| Compound | Symmetry | Case | Functional | Result |
|---|---|---|---|---|
| ZrSnTe₁₀ | - | two-dimensional structure | PBEsol | density of states within about 0.4 eV of the Fermi level 0.406 states/eV per atom |
| SnSb₂S₂Te₂ | R3̄m | neutral Sn_Te, supercell of 28 atoms | LDA | density of states within about 0.4 eV of the Fermi level 0.365 states/eV per atom |
| Hf4AgZnAl4Ga2 | P-1 | - | PW91 | density of states within about 0.4 eV of the Fermi level 0.539 states/eV per atom |
| Ba₇Ga₄As₉ | Pmmn | - | PBE | density of states within about 0.4 eV of the Fermi level 0.083 states/eV per atom |
| Cu₃InGa₂S₃Se₃ | P31m | - | r2SCAN | density of states within about 0.4 eV of the Fermi level 0.223 states/eV per atom |
| Al₄Zr₃C₆ | R3̄m | P_C (next to 6 Zr), P doping level: 16.7% | PBE | density of states within about 0.4 eV of the Fermi level 0.213 states/eV per atom |
| WTiSi2 | P-6m2 | - | PBE | density of states within about 0.4 eV of the Fermi level 0.512 states/eV per atom |
| AgCuAl | P3m1 | - | PBE+D3(BJ) | density of states within about 0.4 eV of the Fermi level 0.314 states/eV per atom |
| TaRu₂Al | P4/mmm | Pt_Ru, substitution level 1/16 | PBEsol | density of states within about 0.4 eV of the Fermi level 0.372 states/eV per atom |
| TiNbGe₄ | F222 | Ta_Nb, Ta doping level: 25% | r2SCAN | density of states within about 0.4 eV of the Fermi level 0.340 states/eV per atom |
| MoReS₄ | C2/m | - | LDA (VWN) | density of states within about 0.4 eV of the Fermi level 0.451 states/eV per atom |
| Ag₆SnSb | Pmm2 | neutral V_Ag (site 1 of 4), supercell of 32 atoms | PBE | density of states within about 0.4 eV of the Fermi level 0.288 states/eV per atom |
| ZnSnAsSb | R3m | neutral As_Sn, supercell of 28 atoms | PBE | density of states within about 0.4 eV of the Fermi level 0.133 states/eV per atom |
| FeNi₄ | C2/m | - | PBE | density of states within about 0.4 eV of the Fermi level 1.163 states/eV per atom; spin polarisation near the Fermi level -61.68 %; largest spin moment on one atom 2.797 μB |
| HfWO4 | Pc | Cl substituting for O (site 4 of 4), 1 in 16 | PBEsol | density of states within about 0.4 eV of the Fermi level 0.333 states/eV per atom |
| Fe₃Pt₃SbAs₂ | P6̄2m | - | PBE | density of states within about 0.4 eV of the Fermi level 1.007 states/eV per atom; spin polarisation near the Fermi level -56.00 %; largest spin moment on one atom 2.667 μB |